F6 Hf1 Ta1 [#225] by DFT-PBEsol (remark: doubtful: a missing or small moment may come from starting with too little spin, or none) → formation energy from the elements -2.82 eV/atom